First-principles data

At the PBEsol on HSE06 geometries level, W in an interstitial position in wurtzite GaN (space group P63mc) (charge +3, spin 1/2, about Cs symmetry, nucleus: W with 5 N at 1.97 to 2.49 Å and 1 Ga at 2.40 Å, part of the defect and with the most spin) (remark: transition-metal guests' couplings missed their lab check; much of the isotropic part may be the PAW potential's error; the PAW potential made test molecules' isotropic parts too large; the orbital term is left out, and may be large; the isotropic part lacks core polarization) shows a tungsten-183 isotropic HFCC of -90.1 MHz. According to DD-PBE0 on HSE06 geometries, W at the Si position in 4H-SiC (space group P63mc) (4H polytype, charge +1, spin 1/2, on the quasi-cubic site of Si, about Cs symmetry, nucleus: W with 4 C at 1.98 to 2.01 Å, part of the defect and with the most spin) (remark: transition-metal guests' couplings missed their lab check; much of the isotropic part may be the PAW potential's error; the PAW potential made test molecules' isotropic parts too large; the orbital term is left out, and may be large; the isotropic part lacks core polarization) has a tungsten-183 isotropic HFCC of -99.8 MHz. According to DD-PBE0 on HSE06 geometries, interstitial W in monoclinic HfO2 (space group P21/c) (charge +3, spin 1/2, about C1 symmetry, nucleus: W with 7 O at 2.03 to 2.28 Å and 1 Hf at 2.52 Å, part of the defect and with the most spin) (remark: transition-metal guests' couplings missed their lab check; much of the isotropic part may be the PAW potential's error; the PAW potential made test molecules' isotropic parts too large; the orbital term is left out, and may be large; the isotropic part lacks core polarization) has a tungsten-183 isotropic HFCC of -48.5 MHz. According to hybrid DFT (HSE06), a complex of W at the In position and a vacant Ga site in monoclinic Ga1 In1 O4 Zn1 (space group P2/m) (Ga and Zn ordered in rows, charge +2, spin 1, on the In site with 6 O at a mean 2.19 Å, about C1 symmetry, nucleus: W with 7 O at 1.79 to 2.44 Å, part of the defect, 4.5 Å from the atom with the most spin) (remark: transition-metal guests' couplings missed their lab check; the PAW potential made test molecules' isotropic parts too large; the isotropic part lacks core polarization; in a test radical the isotropic part was over 25% off the all-electron value) has a tungsten-183 isotropic HFCC of 0.07 MHz.